Calculated properties

Compound  Symmetry  Method  Volume [Å³ per atom]
monoclinic KFeGaF6  C2/c, #15  r2SCAN+U  15